We ran DFT (r2SCAN) on YIr2O6 [P-31m] and found that its bulk modulus B is 165 GPa.

We ran DFT (r2SCAN) on the Ni-Pt compound Ni5Pt2 [C2/m] and found that its bulk modulus B is 225 GPa.

When NiIrO4 (nickel iridium oxide) [Cmmm] is calculated with r²SCAN+U, the bulk modulus B is 191 GPa.

We ran DFT (r2SCAN) on Mg15Hf48ZnN16 (magnesium hafnium zinc nitride) [Fmm2] and found that its bulk modulus B is 125 GPa.

When the Sc-Fe-Al compound Sc6FeAl2 [P-62m] is calculated with DFT (r2SCAN), the bulk modulus B is 69 GPa.

When Sr2Bi2S5 (strontium bismuth sulfide) [Pnma] is calculated with DFT (r2SCAN), the bulk modulus B is 47 GPa.

When YZr4N5 [C2/m] is calculated with DFT (r2SCAN), the bulk modulus B is 241 GPa.

When Pd2GaSb (palladium gallium antimonide) [P21/c] is calculated with DFT (r2SCAN), the bulk modulus B is 116 GPa.

When Sc6GaSi2 (scandium gallium silicide) [P-62m] is calculated with DFT (r2SCAN), the bulk modulus B is 82 GPa.

We ran r²SCAN+rVV10 on SnK2Sb2Se6 [P-3] and found that its bulk modulus B is 27 GPa.

We ran DFT (r2SCAN) on Ac2SnTe [I41/amd] and found that its bulk modulus B is 46 GPa.

When Cu2GeSe3 [Cc] is calculated with DFT (r2SCAN), the bulk modulus B is 68 GPa.

We ran DFT (r2SCAN) on the Ti-W compound TiW8 [I4/mmm] and found that its bulk modulus B is 293 GPa.

We ran r²SCAN+rVV10 on the Pr-Cd-Sn compound PrCd2Sn [P4/mmm] and found that its bulk modulus B is 63 GPa.

When PtBi2 [P31m] is calculated with r²SCAN+D4, the bulk modulus B is 52 GPa.

We ran r²SCAN+rVV10 on PbSnO2 (lead tin oxide) [Pmmn] and found that its bulk modulus B is 27 GPa.